{"compound": "Ni3Si (trinickel silicide)", "space_group": "Pm-3m", "system": "S_i, at 1 bar S2, assuming no compound formation", "method": "PBEsol on rescaled r²SCAN geometries", "remark": "not checked against measurements; the small cell strains the interstitial, raising its energy", "log10 of the sulfur solubility (atoms per host atom) at 100 °C": -47.2, "log10 of the sulfur solubility (atoms per host atom) at 400 °C": -28.2, "log10 of the sulfur solubility (atoms per host atom) at 800 °C": -19.3}
{"compound": "AlSc", "space_group": "Pm-3m", "system": "S_i, at 1 bar S2, assuming no compound formation", "method": "PBEsol on rescaled r²SCAN geometries", "remark": "not checked against measurements; beyond the dilute limit, so only a formal value", "log10 of the sulfur solubility (atoms per host atom) at 100 °C": 10.9, "log10 of the sulfur solubility (atoms per host atom) at 400 °C": 3.8, "log10 of the sulfur solubility (atoms per host atom) at 800 °C": 0.6}
{"compound": "NbAl3 (niobium trialuminide)", "space_group": "I4/mmm", "system": "S_i, at 1 bar S2, assuming no compound formation", "method": "r2SCAN meta-GGA", "remark": "not checked against measurements", "log10 of the sulfur solubility (atoms per host atom) at 100 °C": -49.8, "log10 of the sulfur solubility (atoms per host atom) at 400 °C": -29.9, "log10 of the sulfur solubility (atoms per host atom) at 800 °C": -20.7}
{"compound": "Ni3Al (trinickel aluminide)", "space_group": "Pm-3m", "system": "S_i, in 1 bar H2S + 1 bar H2, provided no compound precipitates", "method": "PBEsol on rescaled r²SCAN geometries", "remark": "not checked against measurements; run without spin, though r2SCAN would give the crystal moments", "log10 of the sulfur solubility (atoms per host atom) at 100 °C": -16.7, "log10 of the sulfur solubility (atoms per host atom) at 400 °C": -10.9, "log10 of the sulfur solubility (atoms per host atom) at 800 °C": -8.1}
{"compound": "Al3Ni2", "space_group": "P-3m1", "system": "S_i, S on the Ni site with the host atom pushed off it, p(S2) = 1 bar, assuming no compound formation", "method": "r²SCAN+rVV10 on rescaled r²SCAN geometries", "remark": "not checked against measurements; the lowest interstitial has a host atom off its site, which may take a high barrier to reach; in the undisturbed crystal it would dissolve less, bind to vacancies more strongly and perhaps move faster", "log10 of the sulfur solubility (atoms per host atom) at 100 °C": -11.9, "log10 of the sulfur solubility (atoms per host atom) at 400 °C": -8.6, "log10 of the sulfur solubility (atoms per host atom) at 800 °C": -7.0}